Computed values

crystal; symmetry; functional; remark; E_f [eV per atom]
BaGeSi2Zn; I-4m2; vdW-DF3-opt1; doubtful: it includes the strain energy of another functional's geometry; -0.26
CdGaLiZn2; I-4m2; r2SCAN meta-GGA; -; 0.02
AsGeHf; P4/nmm; HSE06 hybrid DFT; doubtful: it includes the strain energy of another functional's geometry; -0.74
Al2AsGa2N2Sb; Pmm2; DFT (PBEsol); -; -0.29